DFT results

r²SCAN on r²SCAN+rVV10 geometries gives a free-standing (011) slab of polar orthorhombic (Pca21) Hf0.5Zr0.5O2 with 8 cation layers (1 H2O adsorbed per side and 1 H⁺ moved to the negative side from the positive side for every 37 Å², alternately stacked Hf and Zr planes, polar direction parallel to c) (remark: not checked against measurements) a surface energy γ (mean of both faces, relative to the crystal and free H2O at 0 K) of 0.83 J/m2, an E − E_ref (ref.: bulk monoclinic P21/c with isolated H2O at 0 K) of 298.2 meV per cation and a relative energy of the parent bulk polymorph, referenced to bulk monoclinic P21/c of 54.6 meV per cation.
harmonic transition-state theory on r²SCAN+rVV10//rev-vdW-DF2 gives CH2C* → CHC* + H* on the Al-terminated Al3Ta(110) surface (remark: the same calculation in rev-vdW-DF2 missed its lab check on barriers) a log10 of the forward rate coefficient in s⁻¹ at 200 °C of 0.5, a log10 of the forward rate coefficient in s⁻¹ at 300 °C of 2.7, a log10 of the forward rate coefficient in s⁻¹ at 400 °C of 4.3 and a log10 of the backward rate constant in site⁻¹ s⁻¹ at 300 °C and unit coverages of 8.7.
DD-RSH-CAM gives substitutional W on the Ta site in anosovite-type tantalum(V) nitride (occupying 8f with 6 N neighbours at an average 2.09 Å) a closest tungsten–nitrogen distance, charge state +1 of 1.82 Å, a W off-site displacement, q = +1 of 0.09 Å, a closest tungsten–nitrogen distance, charge state 0 of 1.84 Å and a W off-site displacement, q = 0 of 0.06 Å.
RPBE on r²SCAN+rVV10 geometries gives (0001)-oriented wurtzite Al0.67Sc0.33N between shorted (110)-oriented molybdenum electrodes (10 cation layers thick, ordered alloy with zigzag minority-cation chains, bcc Mo strained to match the film, abrupt interfaces, single domain) (remark: not checked against measurements) an internal electric field along the film normal (positive along the polarization) of 1.7 MV/cm.